DFT results

Ti-site co-substituted CaTiO3 perovskite (1 Mg + 2 Ta, 8-f.u. cell), lowest-energy config. found, stress = 0, SG P1, pseudocubic a ≤ b ≤ c; PBEsol on r2SCAN+rVV10 geometries (remark: not checked against measurements); mean Born effective charge of Mg along a: 2.55 e; mean Born effective charge of Mg along b: 2.54 e; mean Born effective charge of Mg along c: 2.69 e; mean Born effective charge of Ta along a: 6.64 e; mean Born effective charge of Ta along b: 6.68 e; mean Born effective charge of Ta along c: 7.74 e
rutile-type TiO2 with 1 Mg and 2 Ta substituted on the Ti sublattice per 8-formula-unit cell, most stable configuration found, fully relaxed cell, orthorhombic Imm2, parent rutile axes with a ≤ b; PBEsol on r2SCAN+rVV10 geometries (remark: not checked against measurements); mean Born effective charge of Mg along a: 2.33 e; mean Born effective charge of Mg along b: 2.33 e; mean Born effective charge of Mg along c: 2.64 e; mean Born effective charge of O along a: -2.94 e; mean Born effective charge of O along b: -2.94 e; mean Born effective charge of O along c: -3.35 e